{"formula": "MgSnP2", "sg": "No. 46", "xc": "DFT-PBE", "theoretical density [g/cm3]": 2.741, "avg. NN distance rNN [Å]": 2.493, "cell parameter a [Å]": 7.239, "b-axis length [Å]": 9.984, "unit-cell parameter c [Å]": 6.871, "mean first-shell distance ⟨R⟩ for the P site [Å]": 2.520}
{"formula": "ZrTiS4", "sg": "P3m1", "case": "on the lattice of ZrSnS4", "xc": "rev-vdW-DF2", "avg. NN distance rNN [Å]": 2.530, "average Ti-site bond length (6 nearest neighbors) [Å]": 2.490}
{"formula": "rock-salt CaS", "sg": "Fm-3m", "case": "+1.5% biaxial strain in the (001) plane, other dimensions held", "xc": "PBE+D3", "calculated electronic band gap [eV]": 2.63, "observed": "unstrained CaS (Fm-3m): band gap = 4.4 eV (indirect)"}
{"formula": "Nb2VN3", "sg": "P-3m1", "case": "at 6 GPa", "xc": "DFT-PBEsol", "cell parameter a [Å]": 3.008, "unit-cell parameter c [Å]": 7.400, "theoretical density [g/cm3]": 7.984, "avg. NN distance rNN [Å]": 2.114, "min. V–1NN distance [Å]": 2.061, "d_max from V to its first coordination shell [Å]": 2.061}